Calculated properties

BaMgCuGa [R3m] | r²SCAN | abs. cross section per particle volume (small sphere in water, 400–700 nm): 23 μm²/μm³ | abs. cross section per particle volume (small sphere in water, 700–1350 nm): 7.1 μm²/μm³
W3MoTe2Se4S2 [P3m1] | r²SCAN+rVV10 | abs. cross section per particle volume (small sphere in water, 400–700 nm): 5.6 μm²/μm³ | abs. cross section per particle volume (small sphere in water, 700–1350 nm): 0.70 μm²/μm³